Calculated properties

r²SCAN+D4 predicts that AlLaCO [P4/nmm] has a V/N of 15 Å^3/atom.

DFT-r2SCAN predicts that ZrCuB [Pmmm] has a V/N of 13 Å^3/atom.

DFT-r2SCAN gives ScCoH6 [C2/c] a V/N of 7 Å^3/atom.

DFT-PBE gives USr2Te3 [C2/m] a V/N of 35 Å^3/atom.